{"compound": "monoclinic FeIr2", "space_group": "C2/m", "system": "(100)-oriented surface, d_slab = 9.3 Å", "method": "HSE12s", "remark": "not the ground state; doubtful: it includes the strain energy of another functional's geometry", "E_surf [J/m2]": 2.7}
{"compound": "hexagonal Ti6InSb2", "space_group": "P-62m", "system": "(10-10)-oriented surface, d_slab = 18.8 Å", "method": "PBEsol", "E_surf [J/m2]": 1.8}
{"compound": "Co4Ni5", "space_group": "I4/mmm", "system": "(100) surface, 3.7 Å film", "method": "PBEsol", "E_surf [J/m2]": 2.8}
{"compound": "HPbOI", "space_group": "Pnma", "system": "(010) surface, 8.3 Å film", "method": "PBEsol", "E_surf [J/m2]": 0.3}
{"compound": "Ag2CuZn3", "space_group": "Cmmm", "system": "(010) surface, 6.3 Å film", "method": "PET-OMat-S (machine-learned potential)", "E_surf [J/m2]": 0.9}
{"compound": "tetragonal In5AsSb4", "space_group": "I-4", "system": "(100)-oriented surface, d_slab = 15.2 Å", "method": "MACE-MPA-0+D3(BJ) (machine-learned potential)", "E_surf [J/m2]": 0.7}
{"compound": "orthorhombic Au2Ag3", "space_group": "Immm", "system": "(001)-oriented surface, d_slab = 14.3 Å", "method": "EAM (force field)", "E_surf [J/m2]": 1.0}
{"compound": "orthorhombic NbPtSi", "space_group": "Pnma", "system": "(001)-oriented surface, d_slab = 11.0 Å", "method": "PBEsol", "E_surf [J/m2]": 2.5}
{"compound": "tetragonal W4Rh5Zn", "space_group": "P4/mmm", "system": "(101)-oriented surface, d_slab = 8.2 Å", "method": "PBEsol", "E_surf [J/m2]": 3.2}
{"compound": "Ti8C2N3", "space_group": "C2/m", "system": "(110) surface, 15.3 Å film", "method": "vdW-DF3-opt1", "remark": "doubtful: it includes the strain energy of another functional's geometry", "E_surf [J/m2]": 2.7}
{"compound": "Sc2Cu2In", "space_group": "P4/mbm", "system": "(100) surface, 7.1 Å film", "method": "PBEsol", "E_surf [J/m2]": 1.6}
{"compound": "PtPdTe4", "space_group": "C2/m", "system": "(110) surface, 11.9 Å film", "method": "HISS", "remark": "doubtful: it includes the strain energy of another functional's geometry", "E_surf [J/m2]": 0.6}
{"compound": "cubic Nb3Rh", "space_group": "Fm-3m", "system": "(110)-oriented surface, d_slab = 9.0 Å", "method": "HISS+SOC", "remark": "doubtful: it includes the strain energy of another functional's geometry", "E_surf [J/m2]": 2.6}
{"compound": "InGaO2", "space_group": "R-3m", "system": "(11-20) surface, 9.0 Å film", "method": "SevenNet-0 (machine-learned potential)", "E_surf [J/m2]": 0.6}
{"compound": "IrCo3Ni", "space_group": "R3m", "system": "(11-20) surface, 3.8 Å film", "method": "BEEF-vdW", "remark": "doubtful: it includes the strain energy of another functional's geometry", "E_surf [J/m2]": 2.4}
{"compound": "monoclinic PtGeSb", "space_group": "P21/c", "system": "(001)-oriented surface, d_slab = 8.8 Å", "method": "LDA", "remark": "doubtful: it includes the strain energy of another functional's geometry", "E_surf [J/m2]": 1.2}
{"compound": "hexagonal Ti3Pd3Ge2Si", "space_group": "P-62m", "system": "(10-10)-oriented surface, d_slab = 17.0 Å", "method": "HSEsol", "remark": "doubtful: it includes the strain energy of another functional's geometry", "E_surf [J/m2]": 2.3}
{"compound": "tetragonal CuInSn2", "space_group": "P4/mmm", "system": "(110)-oriented surface, d_slab = 4.5 Å", "method": "HSEsol", "remark": "doubtful: it includes the strain energy of another functional's geometry", "E_surf [J/m2]": 0.6}
{"compound": "Li2ZrF6", "space_group": "P-31m", "system": "(11-20) surface, 5.0 Å film", "method": "r²SCAN+D3(BJ)-ATM", "E_surf [J/m2]": 0.6}
{"compound": "cubic Ni4CuSe8", "space_group": "F-43m", "system": "(001)-oriented surface, d_slab = 9.9 Å", "method": "PBEsol", "E_surf [J/m2]": 0.4}
{"compound": "hexagonal MgV4GaC2", "space_group": "P-6m2", "system": "(11-20)-oriented surface, d_slab = 5.8 Å", "method": "PET-OMAD-S (machine-learned potential)", "E_surf [J/m2]": 2.7}
{"compound": "TiPt7", "space_group": "I4/mmm", "system": "(100) surface, 7.8 Å film", "method": "r²SCAN", "E_surf [J/m2]": 2.2}
{"compound": "tetragonal Ti4SiBi2", "space_group": "I4/mcm", "system": "(101)-oriented surface, d_slab = 6.6 Å", "method": "MACE-MPA-0 (machine-learned potential)", "E_surf [J/m2]": 1.3}
{"compound": "Ruddlesden-Popper Ba2SnO4", "space_group": "I4/mmm", "system": "(100) surface, 4.2 Å film", "method": "HSE06", "E_surf [J/m2]": 0.8}
{"compound": "trigonal Mg3Y2Au4", "space_group": "P-3m1", "system": "(10-10)-oriented surface, d_slab = 12.3 Å", "method": "PBEsol", "remark": "doubtful: the cell's symmetry or starting geometry may have kept it from a lower structure", "E_surf [J/m2]": 1.2}
{"compound": "tetragonal Sc2Cu2Zn", "space_group": "P4/mbm", "system": "(100)-oriented surface, d_slab = 10.5 Å", "method": "mBEEF", "remark": "doubtful: it includes the strain energy of another functional's geometry", "E_surf [J/m2]": 1.4}
{"compound": "tetragonal CaLa4N4", "space_group": "I4/m", "system": "(100)-oriented surface, d_slab = 8.2 Å", "method": "r²SCAN+SOC", "remark": "doubtful: it includes the strain energy of another functional's geometry", "E_surf [J/m2]": 0.7}
{"compound": "Au5Cu", "space_group": "P-62m", "system": "(10-10) surface, 8.5 Å film", "method": "PBEsol", "E_surf [J/m2]": 1.3}
{"compound": "tetragonal MgBeSn2As4", "space_group": "I-4", "system": "(100)-oriented surface, d_slab = 11.6 Å", "method": "MACE-MPA-0 (machine-learned potential)", "E_surf [J/m2]": 0.7}
{"compound": "monoclinic Ti4Ta4W3", "space_group": "C2/m", "system": "(110)-oriented surface, d_slab = 8.9 Å", "method": "r²SCAN", "E_surf [J/m2]": 2.7}
{"compound": "Ti2SnO6", "space_group": "P-31m", "system": "(10-10) surface, 13.0 Å film", "method": "r²SCAN+D3(BJ)-ATM", "E_surf [J/m2]": 2.0}
{"compound": "tetragonal RbLiCl2", "space_group": "P4/nmm", "system": "(100)-oriented surface, d_slab = 7.1 Å", "method": "WC", "remark": "doubtful: it includes the strain energy of another functional's geometry", "E_surf [J/m2]": 0.3}